A Ga_Zn center (next to 4 S) in ordered ZnS0.8Se0.2 (space group #82) (substitution level 1/15) was studied in PBE, where its substitution energy equals 1.5 eV.
Within PBE, a Ba_Cs center in vacancy-ordered double perovskite cesium hexachlorostannate (space group #225) (substitution level 1/8) is found to have a substitution energy of -1.1 eV.
Pb substituting for Bi in a sheet of BiSbSeTe2 (1 in 4) was studied in r2SCAN (remark: doubtful: it includes the strain energy of another functional's geometry), where its substitution energy equals 0.3 eV.
A Zr_Y center in LaYAl2O6 (space group #155) (substitution level 1/4) was studied in MACE-MPA-0 (machine-learned potential), where its substitution energy equals 2.0 eV.
A N_C center in SnSi2CGe2 (space group #156) (substitution level 1/4) was studied in PBEsol, where its substitution energy equals -1.0 eV.
An In_Mg center in CaMg2Bi2 (space group #164) (substitution level 1/12) was studied in r2SCAN, where its substitution energy equals 1.4 eV.
Within PBE, a N_O center (next to 6 Mg) in ordered Mg0.75Zn0.25O (space group #166) (substitution level 1/36) is found to have a substitution energy of 5.9 eV.
Within rVV10, a N_C center in rocksalt zirconium carbide (space group #225) (substitution level 1/16) (remark: doubtful: it includes the strain energy of another functional's geometry) is found to have a substitution energy of -2.2 eV.
Within LDA, a Sr_Y center in YNi5 (space group #191) (substitution level 1/6) (remark: doubtful: it includes the strain energy of another functional's geometry) is found to have a substitution energy of 2.3 eV.
Within PBE, a Sn_Mg center (site 2 of 2) in ordered Mg2Ge0.5Si0.5O4 (space group #156) (substitution level 1/8) is found to have a substitution energy of 3.8 eV.
Within revPBE+D3(BJ), a Sn_Al center (4-fold site) in sillimanite (Al2SiO5) (space group #62) (substitution level 1/8) (remark: doubtful: it includes the strain energy of another functional's geometry) is found to have a substitution energy of 6.4 eV.
Within r2SCAN+rVV10, an Au_Co center in CoAl3 (space group #123) (substitution level 1/8) is found to have a substitution energy of 0.9 eV.
A Hg_In center (next to 1 As and 3 P) in In2Ga4P5As (space group #1) (substitution level 1/4) was studied in MACE-MPA-0+D3(BJ) (machine-learned potential), where its substitution energy equals 0.8 eV.
Within rev-vdW-DF2, B substituting for Ge (site 3 of 6) in Ge6SiC (space group P3m1) (1 in 24) (remark: doubtful: it includes the strain energy of another functional's geometry) is found to have a substitution energy of 0.3 eV.
Within PBE+D3(BJ), an In_Zn center (site 1 of 2) in ordered Mg0.25Cd0.25Zn0.5S (space group #160) (substitution level 1/8) (remark: doubtful: it includes the strain energy of another functional's geometry) is found to have a substitution energy of 1.4 eV.
Within PET-OMat-S (machine-learned potential), an Ag_Mg center in rutile-type magnesium fluoride (+1.5% (001) epitaxial strain, dopant fraction 1/8) is found to have a substitution energy of 7.6 eV.
A Ga_In center in YScInN3 (space group #156) (substitution level 1/4) was studied in r2SCAN, where its substitution energy equals 0.1 eV.
A Cd_Bi center in CsBi2 (space group #227) (substitution level 1/16) was studied in PET-MAD-S 1.6 (machine-learned potential), where its substitution energy equals 0.2 eV.
A P_Se center (next to 3 Mo) in SnMoSe4 (space group #187) (substitution level 1/16) was studied in rev-vdW-DF2, where its substitution energy equals 0.9 eV.
Within SevenNet-l3i5 (machine-learned potential), a Zn_Mg center in MgGaAlO4 (space group #74) (substitution level 1/4) is found to have a substitution energy of 2.4 eV.
A Cl_S center (next to 3 In) in ordered In0.25Ga0.75Se0.5S0.5 (space group #156) (substitution level 1/8) was studied in PET-OMat-S+D3(BJ) (machine-learned potential), where its substitution energy equals -0.1 eV.
A Nb_Zr center in ZrGa3 (space group #139) (substitution level 1/9) was studied in PBEsol, where its substitution energy equals 0.7 eV.
A Sc_Hf center (site 2 of 3) in Hf5Zr (space group #187) (substitution level 1/20) was studied in PBEsol, where its substitution energy equals -0.1 eV.
Within PBEsol, a W_Mo center in wolframite-type manganese molybdate (substitution level 1/4) is found to have a substitution energy of -0.6 eV.